First-principles data

Formula & Symmetry & Case & Theory & Remark & Result \\
\hline
(11-20)-oriented MgSc4PdCu2 surface & R-3m & 11.7 Å thick film & optPBE-vdW & doubtful: it includes the strain energy of another functional's geometry & E_surf 1.23 J/m^2 \\
SiBiTe3 & - & Sn substitutional on Bi (Sn_Bi) in a sheet, with 16.7% tin & r²SCAN & - & work function 4.99 eV \\
TaMo2C & P63/mmc & (11-20) surface, 6.0 Å film & HSE03 & - & theoretical band gap E_g 0.00 eV \\
(100)-oriented BaZn2AlGe surface & I4mm & 11.1 Å thick film & r²SCAN & - & work function 3.33 eV \\
GaAl3B2P6 & C2 & Si substituting for P (next to 2 Al and 2 B), 1 in 18 & r²SCAN & - & substitution energy 1.83 eV \\
VSn3SSe7 & Pm & sheet, 2 layers & rVV10 & - & cleavage energy E_cl 0.39 J/m^2 \\
(001)-oriented Ca2PN3 surface & Cmce & 11.2 Å thick film & r²SCAN & - & E_surf 1.27 J/m^2 \\
Y3PbC & Pm-3m & Ge substitutional on Pb (Ge_Pb), 1 out of 8 & LDA & - & mean density of states in a window of roughly ±0.4 eV centred on E_F 0.431 states/eV per atom \\
AmP & Fm-3m & - & r²SCAN & - & bulk elastic modulus 70 GPa \\
(101)-oriented CoNi5 surface & P4/mmm & 4.8 Å thick film & PBEsol+SOC & - & work function 4.73 eV \\
Na3Ca3Sb2Bi & P-62m & - & PBEsol & - & effective mass of electrons 0.12 m0 \\
ordered ScOCl0.5Br0.5 & Pmm2 & 2D sheet, 3-layer slab & N12 & - & effective mass of electrons 1.22 m0 \\
SrMg2Rh2 & P4/mbm & neutral Sr-on-Mg antisite defect (Sr_Mg), 30 atoms/cell & PBEsol & - & mean density of states in a window of roughly ±0.4 eV centred on E_F 0.441 states/eV per atom \\
MgPt6Al & P4/mmm & neutral Al-site vacancy (V_Al), 32-atom simulation cell, with respect to the elemental phases & PET-OMat-S (machine-learned potential) & - & formation energy 3.42 eV \\
(110)-oriented Sc4CoNi3 surface & P4/mmm & 8.8 Å thick film & PBEsol & - & work function 3.66 eV \\
ordered Zr0.25Ti0.75V2 & P3m1 & Fe substitutional on vanadium (Fe_V) (site 1 of 4), 1 out of 24 & r²SCAN & - & lattice constant a 5.126 angstrom; lattice parameter c 7.932 angstrom; average nearest-neighbor distance at the 6-coordinate dopant site 2.396 angstrom; relative change in volume per atom -0.633 % \\
(001)-oriented SbP5 surface & P2_1/m & 5.4 Å thick film & r²SCAN & - & CBM depth below vacuum 4.42 eV \\
(110)-oriented NbRu2RhAl2 surface & P4mm & 4.3 Å thick film & r²SCAN & - & mean density of states in a window of roughly ±0.2 eV centred on E_F 0.809 states/eV per atom \\
Ba2V3O9 & P2_1 & Hf substitutional on vanadium (Hf_V) (site 3 of 3), 1 out of 6 & r²SCAN & - & total spin moment per cell 1 μB \\
ZnHfN2 & I-42d & neutral Zn-on-Hf antisite defect (Zn_Hf), 32-atom simulation cell, with respect to the elemental phases & r2SCAN+rVV10 & doubtful: it includes the strain energy of another functional's geometry & formation energy 7.19 eV \\
Ba3MnN3 & P63/m & Sr substituting for Ba, 1 in 12 & PBEsol & - & mean density of states in a window of roughly ±0.4 eV centred on E_F 0.498 states/eV per atom; spin polarization P close to the Fermi level 46.18 %; maximum local spin moment 0.758 μB \\
(101)-oriented AuAg4 surface & I4/mmm & 8.5 Å thick film & MS-B86bl & - & mean density of states in a window of roughly ±0.2 eV centred on E_F 0.304 states/eV per atom \\
(010)-oriented Sr2CeO4 surface & Pbam & 10.3 Å thick film & HISS+SOC & - & CBM depth below vacuum 0.99 eV \\
Li2CuTaTe4 & P-42m & - & LDA & - & volume 28.9 Å3/atom \\
AuCu2GaTe4 & I-42m & neutral interstitial Ga (Ga_i), 32-atom simulation cell, with respect to the elemental phases & r²SCAN & - & formation energy -0.27 eV \\
Ti2WCo3Ge3 & Amm2 & - & optB88-vdW & - & mean density of states in a window of roughly ±0.4 eV centred on E_F 0.845 states/eV per atom; spin polarization P close to the Fermi level -2.78 %; maximum local spin moment 0.320 μB \\
(10-11)-oriented Ta6Ni7 surface & R-3m & 12.3 Å thick film & LDA & doubtful: it includes the strain energy of another functional's geometry & E_surf 3.48 J/m^2 \\
thortveitite-type In2Si2O7 & - & Pt substitutional on In (Pt_In), 1 out of 6 & DSH & - & theoretical widest band gap in the vicinity of the Fermi level 5.055 eV; theoretical energy gap between occupied and unoccupied states 5.055 eV; total spin moment per cell 1 μB; maximum local spin moment 0.666 μB \\
(11-20)-oriented Co3PtNi2 surface & P3m1 & 7.7 Å thick film & HSEsol & - & maximum local spin moment 2.305 μB \\
RhAg2F8 & C2/m & - & PBEsol & - & volume 14.2 Å3/atom \\
NbVS5 & P2_1/m & - & r²SCAN & - & mean density of states in a window of roughly ±0.4 eV centred on E_F 0.377 states/eV per atom \\
ordered Tl2S0.5Te0.5 & P-1 & - & HSE06 & - & theoretical band gap E_g 0.00 eV \\